DFT results

hydroxylated α-cristobalite SiO2(101) (single silanols, 4.9 OH/nm²), reaction Zn-O-H* + InMe3 → Zn-O-InMe2* + CH4 (next cycle's ligand exchange; following O-H* + ZnMe2 → O-ZnMe* + CH4 and then O-ZnMe* + H2O → O-Zn(OH)* + CH4; the grafted Zn is bonded to one O and one OH of the surface), 1.63 nm² cell; r2SCAN+rVV10; highest occupied level of the slab relative to the vacuum level before the reaction: -7.45 eV; slab LUMO energy relative to vacuum before the reaction step: -1.85 eV; Δμ_⊥ per cell (TS minus unreacted surface, positive toward vacuum): 0.16 e Å